First-principles data

formula, symmetry, system, theory, remark, electron band mass [m0]
AsCl5, P21/c, -, DFT-LDA, -, 1.27
ordered AgZnAl0.5Ga0.5Se3, P1, -, r2SCAN+D4, -, 0.13
lead gallium telluride PbGa2Te4, Cccm, -, GLLB-SC, -, 0.29
UCu2P2O10, C2/m, -, r²SCAN, doubtful, 3.00
Cs6GaBAs4, C2, -, vdW-DF-C09, -, 0.32
Pb3CdS2Se2, R3m, -, r2SCAN+rVV10, doubtful, 0.18
Mg4MnCd3S4Te4, Cm, "+4.5% [010] uniaxial strain, lateral dimensions fixed", GGA-PBEsol, -, 0.17
ordered GeSe0.5Te0.5, -, "two-dimensional structure, uniaxial strain of +1.5% parallel to the shortest primitive vector", HSE, -, 0.10
Pb4ZnSe4Te, P3m1, -, GGA-PBEsol, -, 0.22
tetragonal perovskite SrHfO3, -, under uniaxial strain of -1.5% in the [110] direction, SCAN+rVV10, -, 0.62
rubidium gold fluoride RbAuF6, R-3, -, MGGAC, doubtful, 5.10
MgIn2SnO6, P-3m1, -, r2SCAN+D3(BJ), -, 0.18